Nb2WTiSi4 (Pmm2) was studied in MACE-MPA-0 (machine-learned potential) (remark: doubtful: it relaxed to a cell whose proportions differ from the given one's by over 8%; without LO-TO splitting), where its highest zone-center phonon frequency equals 347 cm-1.

Within hybrid DFT (HSE06), YAsV2O8 (I-4m2) is found to have a formation energy of -2.36 eV/atom.